Formula & Case & Method & Remark & c-axis component of the lattice thermal conductivity tensor at 300 K [W/(m·K)] & measured \\
\hline
h-BN & at 4 GPa & r²SCAN+rVV10 & doubtful & 21.63 & BN (hexagonal (α-BN), P63/mmc) at ambient pressure: thermal conductivity = 2.9 W/(m K) (along c) \\